Calculated properties

When Sc2In2Al2GaN7 in Cm is calculated with r2SCAN meta-GGA (remark: doubtful: the cell and its end members may not have kept one structure), the energy of mixing ΔE_mix (reference states: Sc2In2Ga3N7 and Sc2In2Al3N7, both in space group Cm) is 2.113 meV atom⁻¹.